Simulation summary

Crystal, Symmetry, Theory, Calculated band gap [eV]
Na2AgScF6, Fm-3m, PBE+rVV10L, 1.74